Task: estimate the GGA-PBEsol result for BiV3Sb [R-3m] ((0001) plane strained biaxially by -0.5%).
Answer: density of states within about 0.2 eV of the Fermi energy 1.044 states/eV per atom, energy relative to the unstrained structure 0.569 meV/atom and avg. in-plane stress (+ = tension) -1.143 GPa